{"formula": "the gas-phase dissociation Si2HCl5⁺ → SiCl3⁺ + SiHCl2", "case": "parent molecule: pentachlorodisilane", "xc": "ωB97M-V//ωB97X-D3(BJ)", "remark": "not checked against measurements", "reaction energy for dissociation at 0 K [eV]": 1.37}
{"formula": "the gas-phase dissociation ReO2⁻ → ReO + O⁻", "xc": "ωB97M-V//ωB97X-D3(BJ)", "remark": "not checked against measurements; a ground state's spin is unsure; lacks the spin-orbit correction", "reaction energy for dissociation at 0 K [eV]": 7.72}
{"formula": "formation of the PtBr₂(CO)⁻ product ion from gas-phase PtBr₂(CO)₂⁻ by CO loss", "xc": "ωB97M-V//ωB97X-D3(BJ)", "remark": "not checked against measurements", "reaction energy for dissociation at 0 K [eV]": 0.46}
{"formula": "gas-phase fragmentation [CH₂BrI]⁺ (rearranged structure) → [CHBrI]⁺ + H", "xc": "ωB97M-V//ωB97X-D3(BJ)", "remark": "not checked against measurements", "reaction energy for dissociation at 0 K [eV]": 2.57}
{"formula": "the gas-phase dissociation CHF2Br⁺ → CHF2 + Br⁺", "xc": "ωB97M-V//ωB97X-D3(BJ)", "remark": "not checked against measurements", "reaction energy for dissociation at 0 K [eV]": 3.75}
{"formula": "loss of H⁺ from gas-phase SiHFBrI⁺ leaving neutral SiFBrI", "xc": "ωB97M-V//ωB97X-D3(BJ)", "remark": "not checked against measurements", "reaction energy for dissociation at 0 K [eV]": 7.40}
{"formula": "formation of the Rh(CO)₂⁻ product ion from gas-phase Rh(CO)₂(NO)⁻ by NO loss", "xc": "ωB97M-V//ωB97X-D3(BJ)", "remark": "not checked against measurements", "reaction energy for dissociation at 0 K [eV]": 1.62}
{"formula": "gas-phase fragmentation Si₂H₅Cl⁺ → SiH₂ClSiH₂⁺ + H with rearrangement of the fragment ion", "case": "parent molecule: chlorodisilane", "xc": "ωB97M-V//ωB97X-D3(BJ)", "remark": "not checked against measurements", "reaction energy for dissociation at 0 K [eV]": 1.35}
{"formula": "the gas-phase dissociation MoCl3(OtBu)⁻ → MoCl3⁻ + OtBu", "xc": "ωB97M-V//ωB97X-D3(BJ)", "remark": "not checked against measurements", "reaction energy for dissociation at 0 K [eV]": 3.27}
{"formula": "gas-phase dissociation Ga(tBu)3⁺ → Ga(tBu)2⁺ + tBu", "xc": "ωB97M-V//ωB97X-D3(BJ)", "remark": "not checked against measurements", "reaction energy for dissociation at 0 K [eV]": 0.86}
{"formula": "gas-phase dissociation MoMeCl3⁻ → MoCl3⁻ + CH3", "xc": "ωB97M-V//ωB97X-D3(BJ)", "remark": "not checked against measurements", "reaction energy for dissociation at 0 K [eV]": 2.14}
{"formula": "gas-phase dissociation W(OMe)⁻ → W + OCH3⁻", "xc": "ωB97M-V//ωB97X-D3(BJ)", "remark": "not checked against measurements; includes a large, rough spin-orbit shift; a ground state's spin is unsure", "reaction energy for dissociation at 0 K [eV]": 3.40}
{"formula": "TiF₂⁺ formation from gaseous TiF₃⁺ by neutral loss of F", "xc": "ωB97M-V//ωB97X-D3(BJ)", "remark": "not checked against measurements", "reaction energy for dissociation at 0 K [eV]": 4.67}
{"formula": "the gas-phase dissociation (SiF3)2O⁻ → SiF3OSiF2 + F⁻", "case": "parent molecule: hexafluorodisiloxane", "xc": "ωB97M-V//ωB97X-D3(BJ)", "remark": "not checked against measurements; the ion is at best metastable", "reaction energy for dissociation at 0 K [eV]": 3.64}
{"formula": "the gas-phase dissociation BBr3(CO)⁺ → BBr3 + CO⁺", "xc": "ωB97M-V//ωB97X-D3(BJ)", "remark": "not checked against measurements", "reaction energy for dissociation at 0 K [eV]": 4.41}
{"formula": "the gas-phase dissociation In(SiH3)⁺ → In + SiH3⁺", "xc": "ωB97M-V//ωB97X-D3(BJ)", "remark": "not checked against measurements", "reaction energy for dissociation at 0 K [eV]": 2.87}
{"formula": "gas-phase dissociation WOCl4(AsH3)⁺ (in loosely held pieces) → WCl4(AsH3)⁺ + O", "xc": "ωB97M-V//ωB97X-D3(BJ)", "remark": "not checked against measurements; DFT may falsely share the charge between the ion's pieces", "reaction energy for dissociation at 0 K [eV]": 4.18}
{"formula": "the gas-phase dissociation BFCl⁻ → BCl⁻ + F", "xc": "ωB97M-V//ωB97X-D3(BJ)", "remark": "not checked against measurements", "reaction energy for dissociation at 0 K [eV]": 6.89}
{"formula": "gas-phase elimination of the NC₄H₈⁻ anion from ZnCl(NC₄H₈)⁻ to leave ZnCl", "case": "ligand: pyrrolidino", "xc": "ωB97M-V//ωB97X-D3(BJ)", "remark": "not checked against measurements", "reaction energy for dissociation at 0 K [eV]": 2.87}
{"formula": "gas-phase dissociation tBuBr⁻ (in loosely held pieces) → CH3CBr(CH2)CH3⁻ (as loosely held pieces) + H", "case": "parent molecule: tert-butyl bromide", "xc": "ωB97M-V//ωB97X-D3(BJ)", "remark": "not checked against measurements", "reaction energy for dissociation at 0 K [eV]": 1.51}
{"formula": "H atom loss from gas-phase ZrHCl⁻ to give ZrCl⁻", "xc": "ωB97M-V//ωB97X-D3(BJ)", "remark": "not checked against measurements", "reaction energy for dissociation at 0 K [eV]": 3.12}
{"formula": "gas-phase dissociation 4-CF3C6H4NH2⁺ → C7H5F3N (SMILES [NH]c1ccc(C(F)(F)F)cc1) + H⁺", "case": "parent molecule: 4-(trifluoromethyl)aniline", "xc": "ωB97M-V//ωB97X-D3(BJ)", "remark": "not checked against measurements", "reaction energy for dissociation at 0 K [eV]": 9.41}
{"formula": "gas-phase dissociation SeH(NEtMe)⁻ (in loosely held pieces) → Se(NEtMe) + H⁻", "xc": "ωB97M-V//ωB97X-D3(BJ)", "remark": "not checked against measurements", "reaction energy for dissociation at 0 K [eV]": 2.44}
{"formula": "gas-phase dissociation 2-C5F8⁺ → C2F5 + CF3CC⁺ (rearranged)", "case": "parent molecule: octafluoro-2-pentyne", "xc": "ωB97M-V//ωB97X-D3(BJ)", "remark": "not checked against measurements", "reaction energy for dissociation at 0 K [eV]": 3.47}
{"formula": "the gas-phase dissociation SiF2Cl2⁻ → SiFCl2⁻ + F", "xc": "ωB97M-V//ωB97X-D3(BJ)", "remark": "not checked against measurements", "reaction energy for dissociation at 0 K [eV]": 4.31}
{"formula": "the gas-phase dissociation CF3OCF3⁻ (in loosely held pieces) → CF3OCF2⁻ + F", "case": "parent molecule: bis(trifluoromethyl) ether", "xc": "ωB97M-V//ωB97X-D3(BJ)", "remark": "not checked against measurements", "reaction energy for dissociation at 0 K [eV]": 3.29}
{"formula": "gas-phase dissociation Nb(NtBu)F3⁺ → NbF3 + NtBu⁺ (rearranged)", "xc": "ωB97M-V//ωB97X-D3(BJ)", "remark": "not checked against measurements; a ground state's spin is unsure", "reaction energy for dissociation at 0 K [eV]": 2.12}
{"formula": "the gas-phase dissociation HfHF⁺ → HfF + H⁺", "xc": "ωB97M-V//ωB97X-D3(BJ)", "remark": "not checked against measurements", "reaction energy for dissociation at 0 K [eV]": 8.88}
{"formula": "loss of Cl⁺ from gas-phase SiFClBr₂⁺ leaving neutral SiFBr₂", "xc": "ωB97M-V//ωB97X-D3(BJ)", "remark": "not checked against measurements", "reaction energy for dissociation at 0 K [eV]": 7.07}
{"formula": "gas-phase dissociation Rh(acac)2⁻ → Rh(acac)⁻ + acac", "case": "acac: acetylacetonato", "xc": "ωB97M-V//ωB97X-D3(BJ)", "remark": "not checked against measurements; a ground state's spin is unsure; spin-contaminated", "reaction energy for dissociation at 0 K [eV]": 4.84}
{"formula": "Mo(CO)₅⁺ + PH₃ dissociation channel of isolated Mo(CO)₅(PH₃)⁺", "xc": "ωB97M-V//ωB97X-D3(BJ)", "remark": "not checked against measurements; far from the other functionals", "reaction energy for dissociation at 0 K [eV]": 1.75}
{"formula": "gas-phase dissociation Zn(OH)(Me-amd)⁻ → Zn(OH) + Me-amd⁻", "case": "Me-amd: N,N'-dimethylacetamidinato", "xc": "ωB97M-V//ωB97X-D3(BJ)", "remark": "not checked against measurements; the ion is at best metastable; a dipole-bound anion wouldn't show in this basis", "reaction energy for dissociation at 0 K [eV]": 1.67}